Computed values

## SrAl2ZrO6 (strontium aluminum zirconium oxide) [I-42m]
PBEsol results
volume: 10.1 Å³/atom